First-principles data

Task: estimate the CCSD(T) with measured sublimation enthalpies result for the reaction Ru(cod)(CO)3(g) + 2 H2(g) → Ru(s) + 4 C2H4(g) + 3 CO(g) (cod: 1,5-cyclooctadiene).
Answer: 298 K reaction enthalpy 2.61 eV